First-principles data

Task: estimate the r2SCAN+rVV10 on r2SCAN geometries result for mode I cleavage on (101̄4) in aluminium nitride (AlN) (P6₃mc, No. 186) (wz, cut across an interplanar spacing of 0.38 Å, Al outermost on each side) (remark: not checked against measurements).
Answer: maximum traction under rigid separation (estimated at the r2SCAN peak-traction opening) 53.8 GPa